Within r2SCAN meta-GGA, a nearest-neighbor Hᵢ–Mg(C) pair in diamond (C) (charge -1, Cs symmetry) (remark: may depend on the cell's size and k-points) is found to have a H-C bond distance at the defect site of 1.028 angstrom, a Mg-H bond distance at the defect site of 1.558 angstrom and a total spin magnetic moment of 0 Bohr magnetons.